Computed values

According to r2SCANh, rhombohedral Y18AgCu5Si6S42 [R3] has an atomic volume of 20.1 A^3/atom.
At the r2SCAN level, tetragonal YCo2Ge2 [I4/mmm] shows a magnetic moment per atom of 0.00 μB/atom.
At the r2SCAN level, a (10-10)-oriented trigonal NiAuSn2 surface [P-3m1] (spin polarization neglected) shows a vacuum work function of 4.48 eV.
At the r2SCAN level, cubic MgNbFe4 [F-43m] shows a bulk modulus of 144 GPa.
At the r2SCAN level, monoclinic Sr2Ag2ZrS5 [C2/m] shows a calculated density of 4.73 g/cm^3, an E_hull (compound itself excluded from the hull) of 13 meV/atom and a cohesive energy per atom of 4.54 eV per atom.
At the r2SCAN level, hexagonal tricobalt nitride (Co3N) [P6322] shows an atomic volume of 9.7 A^3/atom.
At the HSE06 level, ScMoO4 [C2/m] shows a theoretical minimum direct energy gap of 1.99 eV.
At the r2SCAN level, TaMo5 [C2/m] shows a formation energy per atom of -0.09 eV per atom.
At the r2SCAN level, the (103) surface of ZrNi5B2 [Immm] (remark: on (103), with the saddle 0.43 eV below the gas) shows an energy barrier for dissociating gaseous NH3 on the surface (r²SCAN) of 0.00 eV.
At the r2SCAN level, monoclinic Ti18Pt42O [C2/m] (spin polarization neglected) shows a calculated density of 16.28 g/cm^3, a cohesive energy per atom of 6.18 eV per atom and a density of states at the Fermi level of 0.422 per eV per atom.
At the r2SCAN level, a (101)-oriented tetragonal SnGe3 surface [P-4m2] shows a surface energy of 0.93 J m⁻².
At the r2SCAN+U level, triclinic Cu4Mo5O17 [P-1] shows a bulk modulus of 86 GPa.
At the r2SCAN level, the (001) surface of Pb3ZrTi2O9 [Pmm2] (remark: may be polar) shows a surface energy of 1.38 J m⁻².
At the r2SCAN level, BaScO3 [Pm-3m] shows an atomic volume of 14.6 A^3/atom.
According to r2SCAN, the (01-12) surface of TiMnAs2 [P-3m1] has a vacuum work function of 4.58 eV.
According to r2SCAN, tetragonal CuAlSnS4 [P4122] has a formation energy per atom of -0.78 eV per atom.
At the r2SCAN level, SrRu3O9 [P21/m] shows a bulk modulus of 126 GPa.
At the r2SCAN level, tetragonal MgCdZn2Te4 [I-42m] shows a calculated density of 5.13 g/cm^3, an E_hull (compound itself excluded from the hull) of 16 meV/atom and a cohesive energy per atom of 2.53 eV per atom.
At the r2SCAN+rVV10 level, tetragonal ZnGa2GeN4 [I-42m] shows a modulus of rigidity of 107 GPa and a Young's modulus E of 273 GPa.
According to PBE0, tetragonal barium peroxide [I4/mmm] has a formation energy per atom of -1.94 eV per atom. Measurements on BaO2 (I4/mmm) find a formation enthalpy of -630 kJ/mol (tetragonal, 298 K).
According to r2SCAN, tetragonal VNi [I41/amd] has a formation energy per atom of -0.11 eV per atom.
At the r2SCAN+rVV10 level, Yb2Au3Sn2 [R-3m] shows a modulus of rigidity of 30 GPa and a Young's modulus E of 80 GPa.
According to r2SCAN, rhombohedral Mg2AlCr3S8 [R-3m] has a formation energy per atom of -1.28 eV per atom.
According to r2SCAN, rhombohedral Ca2Rh3Zn [R-3m] has an atomic volume of 17.6 A^3/atom.
According to r2SCAN+rVV10, phosphorus at an interstitial site (P_i) in tetragonal PbTe3 [P4/mmm] has a binding energy for single-P insertion of -1.19 eV, a ΔV on adding one P atom of 96.9 Å^3 and a change in total magnetic moment of the cell on adding one P atom of 0.00 Bohr magnetons.
At the r2SCAN level, a (110)-oriented orthorhombic SrLa3MgAlO8 surface [Amm2] shows a surface energy of 1.20 J m⁻².
At the PBEsol level, a neutral vacant strontium site (Va_Sr) in trigonal Sr2Ag6In [P-3m1] shows a vacancy-induced change in total magnetic moment of 0.00 Bohr magnetons.
According to r2SCAN, orthorhombic HoNi5Zn7 [Imm2] has a mean E_vac for a set of vacancies of 1.07 eV.
According to r2SCAN+U, Sr23Ni24TiO72 [P1] (remark: the magnetic order is undecided) has a maximum local magnetic moment of 0.92 Bohr magnetons and a volume magnetization μ_0M of 0.02 T.
At the r2SCAN level, orthorhombic HfCrB4 [Cmmm] shows a formation energy per atom of -0.69 eV per atom.
According to r2SCAN+rVV10, hexagonal ScAlCO [P63mc] has a magnetic moment per atom of 0.00 μB/atom.
At the r2SCAN+rVV10 level, trigonal GaSnSb [P-3m1] shows a bulk modulus of 49 GPa.